Calculated properties

We ran DD-RSH-CAM on a Cl interstitial defect in cubic perovskite O3SrTi (remark: a lower state may be missing; the guest may have taken a host atom's site; this method missed its lab check) and found that its highest stable charge state is 1 e and its lowest stable charge state is -1 e.
We ran r2SCAN on the complex formed by a H interstitial defect and a N interstitial defect in monoclinic HfO2 (P2_1/c, no. 14) (charge 0, C1 symmetry, local vibrational mode: the highest of 4, mainly a stretch of N-H) and found that its ν_anh(0→1) of the uncoupled mode is 3222 1/cm, its ν_anh(0→2) is 6258 1/cm, its anharmonic fundamental frequency with H replaced by D is 2389 1/cm, its frequency ratio r = ω_H/ωD including anharmonicity is 1.348 and its relative frequency shift due to anharmonicity Δν_anh/ν_harm is -5.2 %.
We ran PBEsol on r2SCAN geometries on Au on the Al site in AlN2Ti (I4_1/amd, no. 141) (alloy with an ordered atomic arrangement) (remark: not checked against measurements) and found that its Au impurity formation energy, referenced to bulk Au and bulk Al is 7.00 eV.
When MeCp-precovered Ir(111) (1.2 ligands/nm²) with adsorbed NH3 (1.61 nm² surface supercell) is calculated with r2SCAN+rVV10//rev-vdW-DF2 (remark: the same calculation in rev-vdW-DF2 missed its lab check on clean surfaces; the clean surface's cell may differ in width), the ΔE_ads relative to the clean surface (positive = weaker adsorption) is 0.24 eV.
When phosphorus segregated at the Rh(111)∥N-terminated wz-AlN(000-1) coincidence interface (site of lowest segregation energy, one solute atom per 0.75 nm², near-coincidence match of 4:3 surface cells, in-plane rotation 30°, misfit accommodated by straining AlN -0.1% and -0.1%) is calculated with r2SCAN (remark: an idealized interface, with no sites tried inside the AlN), the solute-to-nearest-Rh distance for the P solute is 2.31 angstrom, the solute-to-nearest-N distance for the P solute is 3.16 angstrom, the atoms-in-molecules (AIM) charge of the P solute atom is 0.19 e and the Voronoi polyhedral volume of the P solute atom is 12.7 Å³.
We ran transition-state theory on HSE06-D3(BJ)//r2SCAN+rVV10 on the reaction [C4H7O2]* + Mo(CO)6 → [C4H7O2]Mo(CO)5* + CO at a full inhibitor layer of butanoic acid (bound by nPrCOOH + OH* → C4H7O2* + H2O; 3.4 per nm²), less one molecule per cell, on a-SiO2 (4.1 OH/nm²) (1.45 nm² surface unit cell, gas-phase pressure of 10 Pa) (remark: not checked against measurements; a higher saddle may lie on the way; an unconfirmed saddle; one patch of a glass that a learned potential made; the slab has a lower form; with estimated vibrations) and found that its Arrhenius activation energy at 250 °C, relative to the adsorbed state is 1.30 eV, its lg(k/s⁻¹) for the reaction starting from the adsorbed state, 250 °C is 0.5, its log10 of the backward rate constant (s⁻¹) at 250 °C is 10.5 and its log10 of the reactive sticking probability at 250 °C is -9.7.
When the gas-phase reaction SiF4 + HCl → SiClF3 + HF is calculated with CCSD(T)//ωB97X-D3(BJ) (remark: the same calculation in ωB97M-V missed its lab check on activation energies), the enthalpy of activation at 298 K (singlet pathway, from separated reactants) is 172.3 kJ/mol.
We ran PBEsol on Pt adatom at a close-packed Mo(110) step and found that its adatom energy at the step bottom relative to the terrace is -0.470 eV.
When the dissociative attachment of a free electron to TiHCl (gas phase, products TiCl⁻ and H) is calculated with PBE0-D3(BJ)//ωB97X-D3(BJ) (remark: not checked against measurements), the thermochemical onset at 0 K is 1.67 eV.
We ran r2SCAN + defect scattering theory on W on the Ru site in RuSi (Pm-3m, no. 221) (remark: not checked against measurements; may not be converged with the cell's size) and found that its residual resistivity increase per at.% of defects, dilute limit is 5.22 μΩ cm per at.%.
When slip by 1/2[1-10] on the (111) plane in AlSb (F-43m, no. 216) (shuffle-set slip, in-plane biaxial strain of +2% (positive = tensile)) is calculated with r2SCAN (remark: not checked against measurements), the γ_usf, relaxed parallel as well as perpendicular to the slip plane is 974 mJ/m² and the position of the unstable stacking fault as a fraction of the slip vector (normal and lateral relaxation) is 0.5.
When an O atom (neighbours Ga at 1.84 Å (which has 4 O), Ga at 1.86 Å (4 O), In at 2.18 Å (5 O)) in amorphous InGaZnO4 (cooled at 3 K/ps) (defect-free, quenched sample 3) is calculated with r2SCAN ΔSCF (remark: not checked against measurements; a learned potential made the glass), the O 1s XPS binding energy shift vs. the mean over O atoms in the defect-free film is 0.42 eV.
When one Xe atom in amorphous SiOCN with 11% H (modelled as Si40O40N18C10H14) (at one cell's bottleneck, in a ring of 9 Si, 2 C, 4 N and 3 O atoms, centred 1.67 Å from the nearest atom of the undisturbed glass, closest contact Xe to H 2.48 Å) is calculated with r2SCAN+rVV10 (remark: not checked against measurements; the glass is a bond-switching model), the permeation barrier (highest point on the lowest-barrier path through the glass, relative to the free gas) is 2.58 eV, the Ea for diffusion (highest transition state on the easiest route through the glass vs. the most stable site) is 2.99 eV and the zero-point energy correction to the permeation barrier is 0.02 eV.
We ran B2GP-PLYP-D3(BJ)//ωB97X-D3(BJ) on the gas-phase dissociative ionization e⁻ + AlMe3(NHMe2) → AlMe2(NHMe2) + CH3⁺ + 2 e⁻ (remark: not checked against measurements) and found that its thermochemical onset at 0 K is 13.39 eV.
When the gas-phase dissociation Ta(NtBu)(NH2)2⁻ → Ta(NtBu)(NH2)⁻ + NH2 is calculated with ωB97M-V//ωB97X-D3(BJ) (remark: not checked against measurements), the 0 K dissociation energy is 4.24 eV.
We ran RPBE + defect scattering theory on Si on the Al site in Al3Ru2 (I4/mmm, no. 139) (2a sublattice of Al) (remark: not checked against measurements) and found that its isotropic average of the dilute-limit defect resistivity per at.% is 1.98 μΩ cm per at.%.
When the reaction Mo(PhEt)2 → Mo(PhEt)* + PhEt* (Mo(PhEt)2 = bis(ethylbenzene)molybdenum) at a full inhibitor layer of butanal (bound by butanal → C4H7O* + ½ H2; 5.6 per nm²) on bare TiN(100) slab (1.78 nm² surface unit cell, gas-phase pressure of 10 Pa) is calculated with transition-state theory on rev-vdW-DF2//r2SCAN+rVV10 (remark: not checked against measurements; a structure isn't fully relaxed; a surface atom is drawn up, over an unknown barrier; from a constrained structure, not a true saddle; its electronic state is in doubt; the final products' energy is unknown; the inhibitors move aside, over an unknown barrier; with estimated vibrations), the log10(net TOF / s⁻¹) at 150 °C, without competing reactions is -94.1, the log10(net TOF / s⁻¹) at 250 °C, without competing reactions is -76.5 and the log10(net TOF / s⁻¹) at 350 °C, without competing reactions is -64.4.
When Te on N's site at the I2 stacking fault on (0001) in InN (P63mc) (charge +1) is calculated with r2SCAN (remark: not checked against measurements), the dopant segregation energy at the site closest to the fault plane, taken from the side of the polar fault with the lower dopant energy, negative values meaning segregation is favored is -0.089 eV.
When gaseous HfF3(NH3) (name: amminetrifluorohafnium) is calculated with ωB97M-V//ωB97X-D3(BJ), the Hf 5d contribution to the orbital from which the electron is removed in vertical ionisation is 51 %, the Hf 6s contribution to the orbital from which the electron is removed in vertical ionisation is 36 %, the residual weight of the vertically ionized orbital after projecting out the occupied free-atom shells is 8 % and the rms radius of the orbital vacated by ionization without geometry relaxation is 1.7 angstrom.
When C2H5* + O* -> C2H4* + OH* on Pt (111) is calculated with harmonic transition-state theory on rev-vdW-DF2 (remark: this method missed its lab check on barriers), the log10(kf/s⁻¹) at 200 °C, per site at unit coverages is 0.7, the log10(kf/s⁻¹) at 300 °C, per site at unit coverages is 2.7, the log10(kf/s⁻¹) at 400 °C, per site at unit coverages is 4.1 and the log10 of the site-normalized backward rate constant in s⁻¹ at unit coverages, 300 °C is 1.1.
When interstitial O in amorphous In-Ga oxide (In:Ga = 1:1) (at a site where it rests at charge 0 as a peroxide ion, with O bonded to Ga at 1.93 Å, Ga at 1.94 Å, and O bonded to Ga at 1.98 Å, In at 2.15 Å) is calculated with r2SCAN (remark: a learned potential made the glass; not checked against measurements, and a related check on crystals missed; one site in one model; includes a lasting rearrangement of the glass), the (0/-2) transition level above the valence band is 0.55 eV.
We ran r2SCAN-D4//ωB97X-D3(BJ) on the reactant complex of the gas-phase reaction CH3C(O)OH + Si(O)(OSiH3)2 → Si(OH)(OSiH3)2(OC(O)(CH3)) (singlet; second reactant: a molecular model of a silanone, which is an Si=O; surface modeled: silica) (remark: not checked against measurements) and found that its enthalpy relative to the separated reactants at 298 K is -131.4 kJ/mol.
When the oxidation of the Ge–H bond in the Ge cluster model Ge(GeH3)2(OH)-H by H2O2 in aqueous solution (single-step oxidation in 1 M etchant, 3 extra water molecules treated explicitly) is calculated with LC-ωPBE-D3(BJ)/SMD//B3LYP-D4 (remark: this method missed its lab check; the change with temperature is unreliable; B3LYP-D4 and ωB97M-V disagree, so the saddle may be misplaced; ωB97M-V's barriers for Ge and SiGe are far above those from measured etch rates), the log10 of the reaction rate per bond in 1/s from the Eyring equation at 80 °C with 1 M etchant is -14.8.
We ran r2SCAN ΔSCF on the O atom (of those within 4 Å) whose 1s level changes most at an O vacancy holding one H (charge +1) in a-InGaO (In:Ga = 1:5) (remark: not checked against measurements; a learned potential made the glass; without the cell's charged background, about 0.2 eV higher per unit of positive charge; some sites include a lasting rearrangement of the glass) and found that its mean O 1s core-level binding-energy shift over 6 sites (relative to the O mean in the defect-free film) is 0.27 eV, its lowest O 1s core-level shift among 6 sites, relative to the mean O 1s binding energy of the defect-free film is -0.51 eV and its O 1s core-level shift (CLS) from the mean O 1s BE of the defect-free film, maximum across 6 sites is 0.61 eV.
We ran optB88-vdW//rev-vdW-DF2 on Al–ligand bond cleavage in adsorbed Al(CH3CH(CH2)CH3)3Cl yielding surface-bound Al(CH3CH(CH2)CH3)2Cl and CH3CH(CH2)CH3 fragments on Al-terminated Al3Ta(110) (remark: the same calculation in rev-vdW-DF2 missed its lab check; an earlier saddle may be higher; only an estimate, as no saddle converged; further bonds break past the saddle) and found that its activation energy from the adsorbed reactant is 0.43 eV.
When the band of the scissor of NH2 bonded to Al (6 modes per cell) at the reacting site before the step N-H* + MoO2Cl2 → N-MoO2Cl* + HCl on AlN(10-10) slab with a single H adsorbed on every top-layer N and a single NH2 on every top-layer Al (0.9 nm² supercell) is calculated with PBEsol, the ω_harm (intensity-weighted mean) is 1489 1/cm.
When the reaction N-H* + GeCl4 → N-GeCl3* + HCl on a-Si3N4 with an areal density of 4.3 per nm² for NH2 and 4.3 per nm² for NH (1.16 nm² surface unit cell, gas-phase pressure of 10 Pa) is calculated with transition-state theory on optB88-vdW//r2SCAN+rVV10 (remark: r2SCAN+rVV10 missed its lab check on sticking probabilities; its edge-sharing tetrahedra may be unusually reactive; one patch of a glass that a learned potential made; the slab has a lower form), the log10 of the reactive sticking probability at 250 °C is -1.5.
When Ru(10-10) with adsorbed AlCl3 and no other surface species or termination layer (molecularly adsorbed at 1.09 per nm²) is calculated with r2SCAN+rVV10, the shortest Al_ads–Ru_surf bond distance is 2.42 angstrom, the shortest Cl_ads–Ru_surf bond distance is 2.52 angstrom and the largest change in d(Al–Cl) from the free to the adsorbed molecule is 0.191 angstrom.
When one S-for-Si substitution 2.7 Å deep in IrSi(011) with Si termination (shortest axis b, longest axis c) is calculated with rev-vdW-DF2 (remark: this method missed its lab check on pure metals; reference state: a whole plane shifted sideways, so it may depend on the slab's size), the segregation energy relative to the equivalent site 4.5 Å below the surface (negative if this site is favored) is 0.42 eV.
When the uncharged aqueous species [Ta(C10H12N2O8)(OH)(H2O)] (square antiprismatic, singlet, ligand bound by 2 amine N and 4 carboxyl O; ligand, in any protonation state: ethylenediaminetetraacetate) is calculated with ωB97M-V/SMD//B3LYP-D4 with no outer waters, the lowest tantalum–carboxyl oxygen Wiberg bond order is 0.57, the max WBI(Ta–O_carboxyl) is 0.62, the lowest Wiberg bond order from Ta to the ligand's amine N is 0.34, the highest Wiberg bond order from Ta to the ligand's amine N is 0.39, the Wiberg index for the tantalum–hydroxide bond is 0.89 and the Ta–OH₂ bond order (Wiberg) is 0.32.
When the aqueous oxidation of the Ge-H bond of Ge(GeH3)2(OH)-H (a cluster model of germanium) by HO2⁻ (3 further explicit waters, etchant at 1 mol/L, one-step oxidation) is calculated with PBE0-D3(BJ)/SMD//B3LYP-D4 (remark: this method missed its lab check; the change with temperature is unreliable; B3LYP-D4 and ωB97M-V disagree, so the saddle may be misplaced; ωB97M-V's barriers for Ge and SiGe are far above those from measured etch rates), the log10 of the reaction rate per bond in 1/s from the Eyring equation at 80 °C with 1 M etchant is -3.3.
We ran RPBE//r2SCAN+rVV10 on the reaction Si2H6(g) → Si2H5* + H* (dissociative adsorption) at the two atoms of one dimer (bare Si and bare Si) on bare Si(001)-2×1 in a supercell containing four dimers (surface cell area 1.18 nm²) (remark: not checked against measurements) and found that its E_ads of the unreacted molecule (negative = bound) is 0.08 eV and its overall reaction energy, from the separated reactants to the product is -1.60 eV.